DFT results

crystal; symmetry; method; result
monoclinic LiInTeSe; Cc, #9; r2SCAN + SOC; "valence spin splitting 8 meV; valence spin splitting coefficient α 0.21 eV Å; conduction spin splitting 8 meV; conduction spin splitting coefficient α 0.36 eV Å"
orthorhombic BaSrPdF6; Aea2, #41; r2SCAN + SOC; "valence spin splitting 0.00 meV; conduction spin splitting 1 meV"
Na3GaRh2O6; C2/m; r2SCAN + SOC; "valence spin splitting 0.00 meV; valence spin splitting coefficient α 0.00 eV Å; conduction spin splitting 0.00 meV; conduction spin splitting coefficient α 0.00 eV Å"
orthorhombic SrIn4Se7; Pmn21, #31; r2SCAN + SOC; "valence spin splitting 10 meV; valence spin splitting coefficient α 0.20 eV Å; conduction spin splitting 0.00 meV"